Calculated properties

When F on O's site next to Nb on Zr's site in monoclinic ZrO2 [P21/c] (charge +1, spin 1/2, on the O site with 3 Zr at a mean 2.09 Å, about C1 symmetry, nucleus: Zr with 7 O at 2.05 to 2.26 Å, 3.4 Å from the atom with the most spin) is calculated with HSE06 (remark: not checked against measurements), the quadrupole coupling eQVzz/h of ⁹¹Zr is -26.3 MHz and the field-gradient asymmetry η is 0.21.

We ran r2SCAN on the Ru(0001)/Ti(0001) coincidence interface with a solute Ni atom (1.01 nm² of interface per solute atom, supercell with 16:13 surface cells, rotation angle 13.9°, in-plane strains in Ti of 2.2% and 2.2%) (remark: this method missed its lab check; an idealized interface, with no sites tried inside the Ti; the conductor would break within itself first) and found that its Rice-Wang change in the work of separation per solute atom (negative if embrittling) (solute on the Ru fracture surface) is 0.19 eV and its change in the work of separation per area (solute on the Ru fracture surface) is 0.03 J/m².

When Sc_Hf in hafnon (HfSiO4) (total spin moment of 2 μB in the +1 charge state and 1 μB in the 0 charge state) is calculated with HISS (remark: the same atoms are lower as another defect; a real capture probably passes through an excited state; from an extrapolated curve; such barriers missed their lab check, and real ones can be far lower), the Marcus capture barrier (hole capture at charge 0) is 0.11 eV.

We ran ωB97M-V//ωB97X-D3(BJ) on the gas-phase ligand exchange WCl6 + GeH4 → WHCl5 + GeH3Cl (remark: not checked against measurements) and found that its reaction enthalpy at 298 K is 1.6 kJ/mol, its Gibbs energy of reaction at 100 °C and 1 bar is -16.2 kJ/mol, its Gibbs energy of reaction at 200 °C and 1 bar is -21.1 kJ/mol, its Gibbs energy of reaction at 300 °C and 1 bar is -26.0 kJ/mol and its Gibbs energy of reaction at 400 °C and 1 bar is -30.9 kJ/mol.

We ran r2SCAN on the F_O defect in a-In-Ga-Zn-O with a cation ratio of In:Ga:Zn = 1:3:2 (Q = +1, fluoride ion, CN = 2, F–Ga/F–In distances 1.93/2.20 Å) (remark: a learned potential made the glass) and found that its highest harmonic wavenumber of the defect's atoms, with the host held is 403 cm-1 and its Bader charge of that F is -0.79 e.

We ran CCSD(T)//ωB97X-D3(BJ) on the abstraction reaction Zn(CH3)2 + O → Zn(CH2)(CH3) + OH in the gas phase and found that its reaction enthalpy at 298 K is -5.7 kJ/mol.

We ran HSE06 (partly with r²SCAN force constants) + T-matrix and Boltzmann transport on Mn on Ga's site in α-Ga2O3 [R-3c] (charge +1, 3 unpaired electrons, no free-carrier scattering, 1e20 defects/cm³, averaged over directions) (remark: the same calculation in r2SCAN missed its lab check on dopants that give free carriers; the defect's scattering is probably a little low; leaves out scattering by the defect's spin or reorientation) and found that its lattice thermal conductivity at 300 K (free paths limited by boundaries to 20 nm) is 5.50 W/(m K), its lattice thermal conductivity at 300 K (free paths limited by boundaries to 100 nm) is 8.32 W/(m K) and its lattice thermal conductivity at 300 K (free paths limited by boundaries to 1000 nm) is 12.0 W/(m K).

When the aqueous cleavage of the Si-O bond of Si(GeH3)3-OH (a cluster model of SiGe) by HF2⁻ (3 further explicit waters, etchant at 1 mol/L, associative path) is calculated with ωB97M-V/SMD//B3LYP-D4 (remark: this method missed its lab check), the Gibbs energy of the reactant complex relative to the separated reactants (25 °C) is 19.8 kJ/mol, the Gibbs energy of the first transition state relative to the separated reactants (Si-F forms and 2 H transfers, 25 °C) is 49.4 kJ/mol, the Gibbs energy of the intermediate relative to the separated reactants (adduct, 25 °C) is 37.8 kJ/mol and the Gibbs energy of the product complex relative to the separated reactants (25 °C) is 0.2 kJ/mol.

When Pd3 cluster adsorbed on the bare (100) surface of distorted cubic TaN (lowest-energy geometry found, no chemical reaction with the support) is calculated with r²SCAN+rVV10 (remark: this method missed its lab check; the slab's magnetism may be an artefact; this method wrongly makes the bulk metal magnetic; a soft, vacancy-free slab, unlike the real crystal), the energy per atom relative to the bulk metal is 0.70 eV.

We ran r²SCAN+rVV10 on the reaction Te-O + HF → Te-F + H-O of one molecule with one Te-O bond in amorphous TeO2 (at one 2.13 Å bond picked as typical, with the attacked Te bonded to 4 O, and the leaving O to 2 Te at an angle of 132° to the bond) (remark: this method missed its lab check on reaction energies; a learned potential made the glass; other bonds change too; the molecule splits at another bond first; the attacked bond doesn't fully break) and found that its reaction energy (from the free gas and the empty glass, negative if favourable) is -0.18 eV.

We ran rev-vdW-DF2 on RhCl(PF3)2* on B-precovered Rh(111), 23.5 B nm⁻² (A = 1.57 nm²) (remark: the surface itself rearranges; a bond is so stretched that an adsorbate may be little more than its pieces; the layer rearranges into a higher form than its reference, and a lower one may exist; it may split as it lands; the layer has a lower arrangement that the search missed; the search may have missed a lower arrangement of the layer) and found that its net Bader charge on the adsorbate is -0.47 e, its work function change on adsorption is -0.16 eV and its highest harmonic wavenumber of the adsorbate is 859 cm-1.

When P21/c Hf0.5Zr0.5O2 with 6.25% of the cations replaced by Sc and 6.25% by P (cell and ions relaxed to zero stress, single Hf14Zr14Sc2P2O64 SQS cell) is calculated with LDA (remark: not checked against measurements), the mean optical permittivity is 4.96.

We ran r2SCAN on P on Ta's site in amorphous Ta4N (mean over sites) (remark: not checked against measurements; a learned potential made the glass) and found that its substitution energy (against bulk P and bulk Ta) is -0.96 eV.

When Mo on W's site next to interstitial H in 2H-WSe2 [P63/mmc] (2H polytype, at the measured lattice, charge 0, C2v symmetry, atom: the defect's H, with 2 W and 1 Mo as neighbours) is calculated with r2SCAN, the single-atom (Einstein) wavenumber (stiffest axis, with all other atoms held) is 1324 cm-1, the single-atom (Einstein) wavenumber (middle axis, with all other atoms held) is 1116 cm-1 and the single-atom (Einstein) wavenumber (softest axis, with all other atoms held) is 855 cm-1.

When the surface reaction (CH3)2NNH2(ads) → CH3N(CH2)NH2(ads) + H(ads) on Mo(110) precovered with 2.3 ethylcyclopentadienyl groups per nm² (A = 1.75 nm²) is calculated with r²SCAN+rVV10//rev-vdW-DF2 (remark: the same calculation in rev-vdW-DF2 missed its lab check on clean surfaces' barriers), the activation barrier from the adsorbed reactant is 0.65 eV.

We ran ωB97M-V//ωB97X-D3(BJ) on the gas-phase ligand exchange Sb(N(CH3)2)3 + Al(CH3)3 → Sb(N(CH3)2)2(CH3) + Al(N(CH3)2)(CH3)2 (remark: not checked against measurements) and found that its activation enthalpy at 298 K (from separated reactants, singlet path) is -14.6 kJ/mol.